Simulation summary

| compound | system | method | remark | energy relative to 0.875 perovskite CaTiO3 + 0.25 rock-salt CaO [meV per formula unit] |
|---|---|---|---|---|
| perovskite (CaTiO3)_8 cell with 1 O missing and Ca occupying 1 of the Ti positions | most stable arrangement identified, cell fully relaxed at 0 GPa | r²SCAN+rVV10 | not checked against measurements | 339.8 |